Calculated properties

formula  system  theory  remark  result
bare Mo(110)  reaction AlCl3 → AlCl* + Cl* + Cl* (in which further bonds part too), 1.12 nm² cell, gas at 10 Pa  transition-state theory on optB88-vdW//r2SCAN+rVV10  r2SCAN+rVV10 missed its lab check on sticking probabilities; the saddle may be that of another motion; with estimated vibrations  log10 k_fwd (k_fwd in s⁻¹, adsorbed reactant) at 250 °C 10.0
amorphous HfO2 with 6.7 OH/nm²  reaction Hf(NMe2)4 → HfC8H24N4(H)* (in which the surface's O-H bond parts, with what it took from the surface in brackets; Hf(NMe2)4 = tetrakis(dimethylamido)hafnium) at a full inhibitor layer of (dimethylamino)dimethyl(3,3,3-trifluoropropyl)silane (bound by SiMe2(C2H4CF3)(NMe2) + H* → SiC5H10F3* + C2H7N; 1.7 per nm²), simulation cell cross-section 1.19 nm²  HSE06-D3(BJ)//r2SCAN+rVV10  not checked against measurements; a product has no bond to the surface, and might desorb; one patch of a glass that a learned potential made  ΔEr for forming the adsorbed products from the non-interacting reactants -0.25 eV
bare Cu(110)  MoO2Cl2 adsorbed on a full inhibitor layer of (dimethylamino)trimethylsilane (bound by SiMe3(NMe2) → SiC5H14N* + ½ H2; 1.9 per nm²), less one molecule per cell,, 1.08 nm² cell, gas at 10 Pa  transition-state theory on r2SCAN+rVV10  not checked against measurements; with estimated vibrations  log10 θ_mol,eq (fractional, non-reactive) at 400 °C 0.0
β-Si3N4(0001) with 6.0 Cl and 6.0 NH per nm²  reaction MoCl5 → MoCl4(Cl)* + Cl* (in which the surface's Si-Cl bond parts, with what it took from the surface in brackets), 1.50 nm² cell  rev-vdW-DF2//r2SCAN+rVV10  r2SCAN+rVV10 missed its lab check on barriers  energy barrier with respect to the adsorbed state 1.72 eV; saddle-point energy relative to the isolated reactants 1.38 eV
amorphous SiO2 with 4.1 OH per nm²  reaction O-H* + GaCl3 → O-GaCl2* + HCl at a full inhibitor layer of (dimethylamino)trimethylsilane (bound by SiMe3(NMe2) + H* → SiC3H9* + C2H7N; 2.8 per nm²), less one molecule per cell,, 1.45 nm² cell  ωB97M-V//r2SCAN+rVV10  not checked against measurements; one patch of a glass that a learned potential made; the slab has a lower form  saddle-point energy relative to the isolated reactants -0.18 eV; energy barrier with respect to the adsorbed state 0.91 eV; ΔETS = ETS(with inhibitor) − ETS(without inhibitor), best site on each surface 0.19 eV; ΔEr for forming the adsorbed products from the non-interacting reactants -0.61 eV; reaction energy from the separated reactants to the separated products -0.22 eV
pristine TiN(100)  MoO2Cl2 adsorbed on a full inhibitor layer of 1-octanethiol (bound by OctSH → C8H17S* + ½ H2; 5.6 per nm²), simulation cell cross-section 1.78 nm²  rev-vdW-DF2//r2SCAN+rVV10  not checked against measurements; its electronic state is in doubt  molecular ΔE_ads (negative for binding) -0.30 eV
hydroxylated monoclinic ZrO2(-111), with 4.5 bridging OH per nm², carrying the product of Ru(C6H6)(chd) → Ru(C6H6)* + chd  reaction Ru(C6H6)* + H2 → Ru(H2)* + C6H6 (with the co-reactant's H-H bond parted), simulation cell cross-section 1.33 nm²  ωB97M-V//r2SCAN+rVV10  not checked against measurements; a lower path may exist  energy barrier with respect to the adsorbed state 0.79 eV; saddle-point energy relative to the isolated reactants 0.60 eV
bare W(110) slab  reaction ZrCp(NMe2)3 → Zr(C5H5)(NMe2)2* + NMe2* (ZrCp(NMe2)3 = (cyclopentadienyl)tris(dimethylamido)zirconium) at a full inhibitor layer of butanethiol (bound by BuSH → C4H9S* + ½ H2; 6.1 per nm²), 10 Pa gas pressure, 1.48 nm² cell  transition-state theory on rev-vdW-DF2//r2SCAN+rVV10  not checked against measurements; a surface atom is drawn up, over an unknown barrier; from a constrained structure, not a true saddle; the final products' energy is unknown; with estimated vibrations  lg(r_net / s⁻¹) per site, competing pathways excluded, T = 150 °C -121.4; lg(r_net / s⁻¹) per site, competing pathways excluded, T = 250 °C -99.4; lg(r_net / s⁻¹) per site, competing pathways excluded, T = 350 °C -84.5
amorphous Si2N2O surface terminated with 1.7 NH2, 3.4 OH and 3.4 NH groups per nm²  reaction N-H* + Ru(PhEt)(Et-chd) → N-Ru(Et-chd)(PhEt·H)* (Ru(PhEt)(Et-chd) = (1-ethyl-1,4-cyclohexadiene)(ethylbenzene)ruthenium), 10 Pa gas pressure, 1.18 nm² cell  transition-state theory on rev-vdW-DF2//r2SCAN+rVV10  this method missed its lab check on sticking probabilities; a lower path may exist; crowded by its periodic images; its edge-sharing tetrahedra may be unusually reactive; one patch of a glass that a learned potential made; the slab has a lower form; with estimated vibrations  log10 k_fwd (k_fwd in s⁻¹, adsorbed reactant) at 250 °C -6.7
bare Co(0001) slab  reaction CoCp(CO)2 → C7H4CoO2* + H* (by C-H scission; CoCp(CO)2 = dicarbonyl(cyclopentadienyl)cobalt), 10 Pa gas pressure, 0.84 nm² cell  transition-state theory on rev-vdW-DF2//r2SCAN+rVV10  this method missed its lab check on sticking probabilities; with estimated vibrations  activation energy for reaction out of the adsorbed state from the Arrhenius equation at 250 °C 0.75 eV; log10 k_fwd (k_fwd in s⁻¹, adsorbed reactant) at 250 °C 6.0; lg of the reactive collision probability at the surface at 250 °C 0.0
Cu2O(100) with 5.6 bridging OH per nm² (a model of copper's native oxide), carrying the product of O-H* + MoF6 → O-MoF5* + HF  H2 adsorbed, 1.43 nm² cell  transition-state theory on rev-vdW-DF2//r2SCAN+rVV10  not checked against measurements; the precursor's own reaction is doubtful  decadic logarithm of the molecular desorption rate constant in s⁻¹ at 250 °C 13.0; decadic logarithm of the molecular desorption rate constant in s⁻¹ at 350 °C 12.9; decadic logarithm of the molecular desorption rate constant in s⁻¹ at 450 °C 12.8
a-Al2O3 with 7.2 F/nm²  reaction F* + MoCl5 → Cl* + MoFCl4, 10 Pa gas pressure, 1.11 nm² cell  transition-state theory on r2SCAN+rVV10  this method missed its lab check on sticking probabilities; includes a rearrangement of the surface; one patch of a glass that a learned potential made; other bonds change too; the adsorbed molecule has a nearly broken bond; the slab has a lower form; with estimated vibrations  activation energy for reaction out of the adsorbed state from the Arrhenius equation at 250 °C 0.33 eV; log10 of the prefactor of the reaction from the adsorbed state in s⁻¹ at 250 °C 12.1; log10 k_fwd (k_fwd in s⁻¹, adsorbed reactant) at 250 °C 8.9; log10 of the site-normalized forward reaction rate in s⁻¹ at 250 °C, treating the reaction as irreversible 4.1
bare Ru(0001) slab  reaction MoO2Cl2 → MoO2Cl* + Cl* at a full inhibitor layer of butanal (bound by butanal → C4H7O* + ½ H2; 3.8 per nm²), 10 Pa gas pressure, 1.57 nm² cell  transition-state theory on optB88-vdW//r2SCAN+rVV10  not checked against measurements; from a constrained structure, not a true saddle; no saddle was found; the product can fall back, so it assumes a further step that takes 1 s; with estimated vibrations  lg(r_net / s⁻¹) per site, competing pathways excluded, T = 400 °C -3.3; lg(r_net / s⁻¹) per site, competing pathways excluded, T = 550 °C -5.1
bare Ta(110) slab  reaction Hf(NMe2)4 → HfC6H18N3* + C2H5N* + H* (in which further bonds part too; Hf(NMe2)4 = tetrakis(dimethylamido)hafnium), simulation cell cross-section 1.23 nm²  optB88-vdW//r2SCAN+rVV10  r2SCAN+rVV10 missed its lab check on barriers  energy barrier with respect to the adsorbed state 0.57 eV; saddle-point energy relative to the isolated reactants -2.34 eV
amorphous-like RuO2 layer on Ru(0001) with 3.8 surface OH per nm² (modelling Ru's native oxide)  H2O adsorbed on a full inhibitor layer of acetic acid (bound by AcOH + OH* → C2H3O2* + H2O; 3.8 per nm²), simulation cell cross-section 1.57 nm²  r2SCAN+rVV10  one patch of a glass that a learned potential made  difference in cell dipole moment, after minus before adsorption (positive if its positive end points outward) 0.07 e Å; Δφ on adsorption -0.07 eV; vibrational zero-point term in the adsorption energy 0.12 eV; ΔS_ads^harm at 250 °C, 1 bar -168 J/(mol K)
Si(110), with one H on each top Si atom  reaction Si-H* + Hf(MeCp)2Me(OMe) → Si-Me* + HfH(MeCp)2(OMe) (Hf(MeCp)2Me(OMe) = methoxo(methyl)bis(methylcyclopentadienyl)hafnium), 1.25 nm² cell  optB88-vdW//r2SCAN+rVV10  not checked against measurements  ΔEr for forming the adsorbed products from the non-interacting reactants -1.13 eV; reaction energy from the separated reactants to the separated products -0.20 eV; gaseous product desorption energy 0.93 eV
Ge(100)-(2×1):H with one H per dimer atom  reaction aniline → NHPh* + H* (by N-H scission), 10 Pa gas pressure, 1.28 nm² cell  transition-state theory on HSE06-D3(BJ)//r2SCAN+rVV10  r2SCAN+rVV10 missed its lab check on sticking probabilities  activation energy for reaction out of the adsorbed state from the Arrhenius equation at 250 °C 1.12 eV; log10 k_fwd (k_fwd in s⁻¹, adsorbed reactant) at 250 °C 0.6; log10 of the reverse rate constant in s⁻¹ at 250 °C 5.4; log10 of the site-normalized forward reaction rate in s⁻¹ at 250 °C, treating the reaction as irreversible -7.4
hydroxylated wz-ZnO(0001) slab with a bridging OH surface density of 5.6 nm⁻²  bis(ethylcyclopentadienyl)ruthenium adsorbed, 10 Pa gas pressure, 1.08 nm² cell  transition-state theory on optB88-vdW//r2SCAN+rVV10  not checked against measurements; the polar slab has an unscreened field  log10 θ_mol,eq (fractional, non-reactive) at 250 °C -3.0
clean NiSi(010) (Pnma setting, b the shortest axis)  MoO2Cl2 adsorbed on a full inhibitor layer of butanethiol (bound by BuSH → C4H9S* + H*; 4.4 per nm²), less one molecule per cell,, simulation cell cross-section 1.13 nm²  rev-vdW-DF2//r2SCAN+rVV10  not checked against measurements; it binds more strongly between the inhibitors; the reference layer relaxed to a lower form; the slab has a lower form  molecular ΔE_ads (negative for binding) -0.58 eV